First-principles data

Crystal	Case	Theory	Remark	Result
otherwise H-covered Si(111)	band of the Si-Si stretch of SiH bonded to two Cl and Si (mixed with the motion of the slab's own bonds; symmetric Si-Cl stretch of Cl bonded to Si; one mode per cell) at the reacting site after the step SiH2Cl2(g) → SiHCl2* + H* (at two neighbouring top atoms (bare Si and bare Si)), 1.2 nm² cell	rev-vdW-DF2	the product may have lower forms	mean length of the stretching bonds 2.350 Å
alpha-cristobalite SiO$_{2}$ (101) surface carrying 4.9 × 10¹⁴ single silanols/cm²	band of the antisymmetric C-H stretch of CH3 bonded to N (the 3rd highest in wavenumber of 3 such; one mode per cell) at the reacting site after the step O-H* + Hf(NEtMe)4 → O-Hf(NEtMe)3* + HNEtMe, 1.6 nm² cell	r²SCAN+rVV10	the product may have lower forms	mean length of the stretching bonds 1.102 Å; Cartesian force constant between the bond's two atoms (along the bond) 27.1 eV/Å²
β-Si3N4(0001) with 6.0 NH2 and 6.0 NH per nm²	band of the antisymmetric N-H stretch of weakly hydrogen-bonded NH2 bonded to Si (2 modes per cell) at the reacting site before the step N-H* + SiMe2(NMe2)2 → N-SiMe(NMe2)2* + CH4, 1.5 nm² cell	rev-vdW-DF2	-	mean length of the stretching bonds 1.021 Å